Within r²SCAN, Ca3RhZn2 (Pnma, No. 62) is found to have a mean Bader basin volume V_Bader of Ca of 16.7 Å3, a mean Bader basin volume V_Bader of Rh of 32.0 Å3 and a mean Bader basin volume V_Bader of Zn of 35.4 Å3. Within r²SCAN, Al2NiPt5 (Pbam, No. 55) is found to have a mean Bader basin volume V_Bader of Ni of 10.4 Å3, a mean Bader basin volume V_Bader of Pt of 18.6 Å3 and a mean Bader basin volume V_Bader of Al of 5.0 Å3. EuAg2SiSe4 (I222) was studied in r2SCAN+rVV10 shifted to the HSE06 gap, where its static index of refraction (electronic only) equals 2.74, its optical dielectric constant equals 7.52, its n(589 nm) equals 2.92, its optical birefringence (λ → ∞) equals 0.209, its optical birefringence at 589 nm equals 0.337 and its photon energy at which the direct absorption coefficient reaches 1 μm⁻¹ equals 1.54 eV. Ga4NiSr (Cmcm, No. 63) was studied in r²SCAN, where its L* equals 86, its CIELAB a* (+ red, − green) equals 1, its b* value equals 4 and its CIELAB chroma equals 4.